{"compound": "NbZrO₃N", "space_group": "P2₁/c, #14", "method": "hybrid DFT (HSE06)", "volume per atom [Å³/atom]": 10.7}